Within RPBE ΔSCF on r²SCAN+rVV10 geometries, an O atom (bonded to 2 H, and to Ir of the surface) of intact adsorbed H2O on bare (111)-oriented iridium surface (surface concentration Γ = 0.98 nm⁻²) (remark: not checked against measurements) is found to have a XPS chemical shift of O 1s vs. O bonded to 2 H in H2O(g) (adsorbate-free surface work function added) of -1.46 eV. the splitting of the silicon–bromine bond of Si(SiH3)3–Br (a cluster mimicking silicon etched with a halogen) by OH⁻ in water (3 additional explicit water molecules, 1 M etchant, direct pathway without adduct formation) was studied in DLPNO-CCSD(T)/CBS//B3LYP-D4 plus ωB97M-V/SMD solvation (remark: this method missed its lab check), where its ΔGRC relative to isolated reactants (T = 25 °C) equals 47.8 kJ/mol and its Gibbs energy ΔG of the post-reactive complex relative to the reactants at infinite separation (25 °C) equals -84.2 kJ/mol. an isolated K⁰–Cu⁰ atom pair (lowest-lying state found, measured from the free-atom dissociation limit) was studied in scalar-relativistic CCSD(T) (remark: not checked against measurements), where its pair interaction energy at an interatomic distance of 0.5 Å equals 1050.0 eV, its pair interaction energy at an interatomic distance of 0.6 Å equals 556.8 eV, its pair interaction energy at an interatomic distance of 0.7 Å equals 306.7 eV, its pair interaction energy at an interatomic distance of 0.8 Å equals 180.5 eV, its pair interaction energy at an interatomic distance of 0.9 Å equals 112.3 eV and its pair interaction energy at an interatomic distance of 1 Å equals 72.06 eV. The reaction AsH3(g) + CH3* → AsH2* + CH4(g) (exchange with a surface group; the molecule's H atom bonds to the surface group's C atom, and the rest of the molecule stays on the surface) at a surface Ga atom on otherwise clean GaAs(111)A-2×2 (neighbouring As site occupied by H, cell area 1.66 nm²) was studied in rev-vdW-DF2//r²SCAN+rVV10 (remark: not checked against measurements), where its precursor-state adsorption energy before reaction (negative = bound) equals -0.38 eV, its reaction energy after desorption of the gaseous product, relative to the separated reactants equals -0.92 eV, its pre-desorption reaction energy, from separated reactants to adsorbed products equals -1.05 eV and its product desorption energy equals 0.13 eV. Ru(CH2CHCHCH) adsorbed on the Ru(0001) surface was studied in r²SCAN+rVV10//rev-vdW-DF2 (remark: the same calculation in rev-vdW-DF2 missed its lab check), where its E_form (ref. Ru(s), CH4(g), H2(g)) equals 4.42 eV. Within B2GP-PLYP-D3(BJ)//ωB97X-D3(BJ), the dipolar dissociation (DD) channel e⁻ + ReO2Cl2 → O⁻ + [ReOCl2]⁺ + e⁻ (gas phase) (remark: not checked against measurements; a ground state's spin is unsure) is found to have a thermodynamic threshold (T = 0 K) of 13.59 eV. Within LAK + Landauer transport, interstitial B at the (211) twin boundary in θ-CuAl2 (1.36 solutes per nm² of boundary) (remark: the same calculation in r2SCAN missed its lab check on pure metals' clean boundaries; may include another fault beside the boundary; may not be converged) is found to have a solute contribution to the specific grain boundary resistance of 0.068 fΩ m², an area-normalized resistance of 1.02 fΩ m², a R̄ of 48.6 % and an area-normalised Landauer conductance, G/A of 0.4790 ×10¹⁵ S/m². Within HSE06 on r²SCAN geometries, an O atom (bonded to 1 In, 1 Ga and 1 Zn; 3.59 Å from the defect) at interstitial H (charge -1; as H on metal; nearest metals In at 1.8 Å, Zn at 2.1 Å, In at 2.8 Å, Ga at 3.1 Å and Zn at 3.3 Å) in amorphous InGaZnO4 (cooled at 270 K/ps) (remark: such values missed their lab check; a learned potential made the glass; usually not the lowest form at this charge; includes a lasting rearrangement of the glass; the sign means little, as η is near 1) is found to have a C_Q(¹⁷O) of -4.48 MHz.